First-principles data

triclinic AgC2N2H4S in P-1, phosphorus atom occupying a nitrogen lattice site (P(N)) (2-fold site), 1 in 12 | DFT-PBEsol (remark: doubtful: the cell isn't fully relaxed) | ΔE_sub: 1.5 eV